Computed values

Crystal, Space group, Theory, Remark, Result
CaZrH6, Fm-3m, PBEsol, -, single-crystal elastic constant C44 2.92 GPa; Poisson's ratio from the Hill-averaged bulk and shear moduli 0.336
Hg3STe2, P6_3mc, PBEsol, -, single-crystal elastic constant C44 11.23 GPa; Poisson's ratio from the Hill-averaged bulk and shear moduli 0.370; longitudinal sound velocity vl (polycrystalline) 2.814 km/s; polycrystalline transverse sound velocity 1.278 km/s; Debye characteristic temperature from elastic data 136.0 K
Ba2AsCl, P4/mmm, PBEsol, -, single-crystal elastic constant C44 12.50 GPa; Poisson's ratio from the Hill-averaged bulk and shear moduli 0.256; longitudinal sound velocity vl (polycrystalline) 3.606 km/s; polycrystalline transverse sound velocity 2.064 km/s; Debye characteristic temperature from elastic data 210.3 K
Cs2MoCl5, P4/mmm, HISS, not the ground state, single-crystal elastic constant C44 6.18 GPa; largest on-site spin moment 2.326 μB; Poisson's ratio from the Hill-averaged bulk and shear moduli 0.243; longitudinal sound velocity vl (polycrystalline) 2.675 km/s; polycrystalline transverse sound velocity 1.558 km/s; Debye characteristic temperature from elastic data 157.0 K
InAgZn, P-6m2, PBEsol, -, single-crystal elastic constant C44 -6.19 GPa
PdCuGa2, P4/mmm, PET-OMAD-S (machine-learned potential), -, single-crystal elastic constant C44 36.41 GPa; Poisson's ratio from the Hill-averaged bulk and shear moduli 0.396; longitudinal sound velocity vl (polycrystalline) 4.264 km/s; polycrystalline transverse sound velocity 1.767 km/s; Debye characteristic temperature from elastic data 248.4 K
PbAg2Se2, P-3m1, PBEsol, -, single-crystal elastic constant C44 21.25 GPa; Poisson's ratio from the Hill-averaged bulk and shear moduli 0.366; longitudinal sound velocity vl (polycrystalline) 3.255 km/s; polycrystalline transverse sound velocity 1.495 km/s; Debye characteristic temperature from elastic data 174.8 K
YPdP, F-43m, PBEsol, -, single-crystal elastic constant C44 40.52 GPa; Poisson's ratio from the Hill-averaged bulk and shear moduli 0.358; longitudinal sound velocity vl (polycrystalline) 5.041 km/s; polycrystalline transverse sound velocity 2.373 km/s; Debye characteristic temperature from elastic data 294.7 K
Ga5PN2Sb2, R3m, PET-OMAD-S (machine-learned potential), -, single-crystal elastic constant C44 26.60 GPa; Poisson's ratio from the Hill-averaged bulk and shear moduli 0.365; longitudinal sound velocity vl (polycrystalline) 4.241 km/s; polycrystalline transverse sound velocity 1.957 km/s; Debye characteristic temperature from elastic data 244.8 K
EuLaZn3In, P3m1, MACE-MPA-0 (machine-learned potential), -, single-crystal elastic constant C44 27.43 GPa; Poisson's ratio from the Hill-averaged bulk and shear moduli 0.230; longitudinal sound velocity vl (polycrystalline) 3.324 km/s; polycrystalline transverse sound velocity 1.968 km/s; Debye characteristic temperature from elastic data 223.5 K
Hf3TiBi2P2, P3m1, PET-OMAD-S (machine-learned potential), -, single-crystal elastic constant C44 100.2 GPa; Poisson's ratio from the Hill-averaged bulk and shear moduli 0.279; longitudinal sound velocity vl (polycrystalline) 4.201 km/s; polycrystalline transverse sound velocity 2.326 km/s; Debye characteristic temperature from elastic data 283.7 K
CaAuAs, P6_3mc, PBEsol, -, single-crystal elastic constant C44 28.53 GPa; Poisson's ratio from the Hill-averaged bulk and shear moduli 0.280; longitudinal sound velocity vl (polycrystalline) 3.687 km/s; polycrystalline transverse sound velocity 2.038 km/s; Debye characteristic temperature from elastic data 242.7 K